| compound | case | functional | remark | peak cross-section of the O K-edge absorption (1st of 3 peaks) [Mb] | peak cross-section of the O K-edge absorption (2nd of 3 peaks) [Mb] | peak cross-section of the O K-edge absorption (3rd of 3 peaks) [Mb] |
|---|---|---|---|---|---|---|
| melt-quenched amorphous InGaZnO4 (quench rate 270 K/ps) | O atom (neighbours Ga at 1.93 Å (which has 4 O), Ga at 2.00 Å (6 O), In at 2.23 Å (5 O), In at 2.55 Å (5 O); 2.48 Å from the defect) at an O vacancy (charge 0; the missing O was bonded to 1 In, 1 Ga and 2 Zn; nearest metals Zn at 1.8 Å, Ga at 1.9 Å, In at 2.0 Å, Zn at 2.5 Å and Zn at 3.7 Å), 1 eV broadening, energy scale calibrated to ZnO's measured peak | r2SCAN with half a core hole | not checked against measurements; a learned potential made the glass | 0.74 | 0.93 | 0.97 |